crystal; case; theory; quadrupole coupling eQVzz/h of ⁶⁹Ga [MHz]; net spin on the atom (in its Voronoi cell) [electrons]
GaN; Ca_Ga-Sc_Ga complex, charge 0, spin 1/2, about C1 symmetry, nucleus: Ga with 4 N at 1.92 to 1.99 Å, 1.99 Å from the atom with the most spin; r²SCAN on HSE06 geometries; 22.7; -0.006